Simulation summary

## CdPbO2 (P4mm, no. 99), P = 1.5 GPa
DFT (PBE) results
remark: doubtful
directional harmonic mean hole mass ⟨1/mh*⟩⁻¹: 0.549 mₑ

## orthorhombic WSnO4, +1.2% equibiaxial strain in (010)
DFT (r2SCAN) results
remark: doubtful
directional harmonic mean hole mass ⟨1/mh*⟩⁻¹: 2.765 mₑ

## ordered Ba0.5Ca0.5ZrO3 (P4/mmm, no. 123)
DFT (PBE) results
remark: doubtful
directional harmonic mean hole mass ⟨1/mh*⟩⁻¹: 1.255 mₑ

## ordered Hf0.5Zr0.5O2 (I41/a, no. 88), +1.6% uniaxial deformation along [001], cell otherwise fixed
optB88-vdW results
remark: doubtful
directional harmonic mean hole mass ⟨1/mh*⟩⁻¹: 1.308 mₑ

## Li2PbGeS4 (I-4, no. 82), -2% equibiaxial strain in (001)
DFT (PBEsol) results
directional harmonic mean hole mass ⟨1/mh*⟩⁻¹: 0.997 mₑ
E_strained − E_unstrained: 1.917 meV/atom
average of the two in-plane principal stresses (tension taken as positive): -0.630 GPa

## ordered In0.25Al0.75N (P3m1, no. 156), P = 15 GPa
DFT (PBEsol) results
directional harmonic mean hole mass ⟨1/mh*⟩⁻¹: 0.758 mₑ

## cubic perovskite CsCdF3, +1% equibiaxial strain in (111)
DFT (LDA) results
remark: doubtful
directional harmonic mean hole mass ⟨1/mh*⟩⁻¹: 1.012 mₑ

## ordered AlAs0.5Sb0.5 (F-43m, no. 216)
DFT (PBEsol) results
directional harmonic mean hole mass ⟨1/mh*⟩⁻¹: 0.183 mₑ